First-principles data

Compound  Space group  Case  Method  Remark  Result
tetragonal HfGe₂BiO₈  I4̄m2, No. 119  (100) face, 6.8 Å thick film  mBEEF  -  density of states within about 0.2 eV of the Fermi level 0.195 states/eV per atom
trigonal CuCo₂Ti₃  P3̄m1, No. 164  (101̄0) face, 14.5 Å thick film  DFT-PBEsol  -  density of states within about 0.2 eV of the Fermi level 1.103 states/eV per atom; spin polarisation near the Fermi level 0.55 %; largest spin moment on one atom 0.070 μB
tetragonal Rh₂Ru  I4/mmm, No. 139  (001) face, 11.3 Å thick film  DFT-HSE06  -  density of states within about 0.2 eV of the Fermi level 0.785 states/eV per atom
hexagonal Zn₆TiSc₂  P6/mmm, No. 191  (101̄0) face, 12.8 Å thick film  DFT-HSE06  -  density of states within about 0.2 eV of the Fermi level 0.396 states/eV per atom; spin polarisation near the Fermi level -13.69 %; largest spin moment on one atom 1.226 μB
monoclinic AlZnNi₄  C2/m, No. 12  (100) face, 7.6 Å thick film  DFT-PBEsol  -  density of states within about 0.2 eV of the Fermi level 1.146 states/eV per atom
tetragonal InIr₂Nb₂  P4/mbm, No. 127  (100) face, 11.5 Å thick film  rev-vdW-DF2  -  density of states within about 0.2 eV of the Fermi level 0.821 states/eV per atom
orthorhombic Mo₂WNb₃  Cmmm, No. 65  (100) face, 6.8 Å thick film  DFT-HSE06  -  density of states within about 0.2 eV of the Fermi level 0.872 states/eV per atom
CoPdP  P4/nmm  (100) surface, 5.3 Å film  TM  -  density of states within about 0.2 eV of the Fermi level 0.570 states/eV per atom
Au4Ag5  I4/mmm  (110) surface, 12.2 Å film  TASK  -  density of states within about 0.2 eV of the Fermi level 0.256 states/eV per atom
tetragonal PtSrGe₃  I4mm, No. 107  (100) face, 9.0 Å thick film  rVV10  doubtful  density of states within about 0.2 eV of the Fermi level 0.376 states/eV per atom
tetragonal Au₂Y  I4/mmm, No. 139  (001) face, 17.9 Å thick film  vdW-DF3-opt2  -  density of states within about 0.2 eV of the Fermi level 0.529 states/eV per atom
L12 Cu₃Au  -  (311) face, 6.7 Å thick film  r2SCAN+SOC  -  density of states within about 0.2 eV of the Fermi level 0.281 states/eV per atom
monoclinic MnGeSe₄  P2/m, No. 10  -  r2SCAN+rVV10  -  density of states within about 0.2 eV of the Fermi level 0.239 states/eV per atom; spin polarisation near the Fermi level 21.52 %; largest spin moment on one atom 3.226 μB
tetragonal BiZr₈  I4/mmm, No. 139  (001) face, 8.4 Å thick film  DFT-r2SCAN  -  density of states within about 0.2 eV of the Fermi level 1.383 states/eV per atom
trigonal Mo₄W₃Nb₂  P3̄m1, No. 164  (112̄0) face, 4.5 Å thick film  HSEsol  -  density of states within about 0.2 eV of the Fermi level 0.626 states/eV per atom
orthorhombic Nb₃B₄  Immm, No. 71  -  DFT-r2SCAN  -  density of states within about 0.2 eV of the Fermi level 0.279 states/eV per atom